{"compound": "SnHfGeSiO8", "space_group": "P2", "method": "PBE", "mean distance from Ge to its 6 nearest neighbours [Å]": 1.963, "mean distance from Hf to its 6 nearest neighbours [Å]": 2.081}